First-principles data

L21 GaRu2V by PET-MAD-S 1.6 (machine-learned potential) -> V/N 13.4 Å³ per atom
BaAs2O6 in No. 15, -0.75% uniaxial strain along [001] by HSE -> V/N 14.3 Å³ per atom
Pt2Rh3Ir2 in No. 12 by GGA-PBEsol -> V/N 14.1 Å³ per atom
Cs2O in No. 166 by HISS+SOC -> V/N 36.7 Å³ per atom
ZrGe2Si3N8 in No. 6 by GGA-PBEsol -> V/N 12.1 Å³ per atom
Au2SrBa3O in No. 12 by GGA-PBEsol (remark: doubtful: it relaxed to a cell whose proportions differ from the given one's by over 8%) -> V/N 31.1 Å³ per atom
USSe in No. 62, +1.5% uniaxial strain along [100] by GGA-PBEsol -> V/N 20.5 Å³ per atom
Zr2SrPbO6 in No. 123, at 6 GPa by r²SCAN -> V/N 13.9 Å³ per atom
Fe2TiSr3O9 in No. 123 by r²SCAN -> V/N 11.5 Å³ per atom
ZnNiC6N6 in No. 225 by HSE -> V/N 19.5 Å³ per atom
AlCoIrMn in No. 216 by SevenNet-0 (machine-learned potential) -> V/N 13.0 Å³ per atom
Al2SrP2 in No. 194 by r2SCAN+D3(BJ) -> V/N 22.4 Å³ per atom